First-principles data

| formula | symmetry | method | B_0 [GPa] |
|---|---|---|---|
| tetragonal Ag5 Sc4 Zr1 | P4/mmm | PBEsol | 97 |
| cubic Ni1 Pt1 Sc1 Sn1 | F-43m | PET-OMat-S (machine-learned potential) | 133 |
| Rh7Pt5 | C2/m | PET-MAD-S 1.6 (machine-learned potential) | 244 |
| orthorhombic Cd1 Hg4 Se3 Te2 | Imm2 | PBEsol | 47 |
| InAlS3 | Cmc21 | PET-OMat-S+D3(BJ) (machine-learned potential) | 40 |
| tetragonal In1 Se3 Y4 | I4/mmm | PET-OMat-S (machine-learned potential) | 65 |
| orthorhombic Al1 C1 Y1 | Cmcm | PBEsol | 107 |
| rhombohedral N1 Sc3 Zn1 | R-3c | PBEsol | 112 |
| monoclinic In1 La1 Se3 Zn1 | P21/m | MACE-MPA-0 (machine-learned potential) | 22 |
| BaSrPt2Te2 | Imm2 | PET-MAD-S 1.6+D3(BJ) (machine-learned potential) | 65 |
| triclinic Cl8 Na3 Pb2 | P-1 | PET-MAD-S 1.6 (machine-learned potential) | 11 |
| tetragonal Al2 Ca1 Se4 | I422 | PET-MAD-S 1.6 (machine-learned potential) | 40 |